First-principles data

tetragonal Cd1 K1 Sn3 (space group I4mm) by r2SCAN => net moment 0.0 μB per atom
orthorhombic Cd2 Hg1 (space group Cmmm) by r2SCAN => net moment 0.0 μB per atom
orthorhombic Cl1 H1 Zn1 (space group P2_12_12_1) by r2SCAN+rVV10 => net moment 0.0 μB per atom
Ba2PdCd (space group Amm2) by r2SCAN => net moment 0.0 μB per atom